Calculated properties

| Compound | Symmetry | Case | expt. | Functional | Result |
|---|---|---|---|---|---|
| V7Ni6 | R-3m | - | - | PBEsol | density of states within about 0.4 eV of the Fermi level 1.225 states/eV per atom |
| orthorhombic Mg2PdO4 | Imma, orthorhombic | Be atom occupying a Mg lattice site (Be_Mg) (6-fold site), 1 in 16 | - | PBE0 | calculated widest gap near the Fermi level 3.251 eV; calculated gap between filled and empty levels 3.251 eV |
| VNi2Al | Fm-3m | - | - | LDA | density of states within about 0.4 eV of the Fermi level 1.079 states/eV per atom |
| Lu2Te3 | R-3 | (11-20) surface, 14.6 Å film | - | HSE06 | electron affinity 4.3 eV |
| β-trigermanium tetranitride | - | Fe atom occupying a Ge lattice site (Fe_Ge), 1 in 18 | - | HSE06 | calculated widest gap near the Fermi level 1.670 eV; calculated gap between filled and empty levels 0.889 eV; net spin moment of the cell 4 μB; largest spin moment on one atom 3.313 μB |
| Cs4Pd2TeSe3 | Pm | - | - | PBEsol | volume 33 Å³/atom |
| Ru4NiSi5 | C2/m | - | - | PET-OMat-S (machine-learned potential) | formation energy -0.5 eV/atom |
| triclinic Ta3WMo8 | P1, triclinic | vanadium atom occupying a Mo lattice site (site 1 of 8), 1 in 16 | - | rev-vdW-DF2 | density of states within about 0.4 eV of the Fermi level 0.524 states/eV per atom |
| tetragonal Ta4WCr | P4/mmm, tetragonal | neutral antisite W on the Cr sublattice (W_Cr), 24-atom cell | - | PBEsol | density of states within about 0.4 eV of the Fermi level 0.998 states/eV per atom |
| D022 VPd3 | I4/mmm | - | a = 3.847, c = 7.753 Å (D022) | PBEsol | lattice constant a 3.814 Å; lattice constant c 7.706 Å |
| orthorhombic RuRh3Al4 | Pmmm, orthorhombic | - | - | r²SCAN | density of states within about 0.4 eV of the Fermi level 0.179 states/eV per atom |
| AlB2As3 | I-4m2 | (100) surface, 3.5 Å film | - | rSCAN | ionization potential 4.9 eV |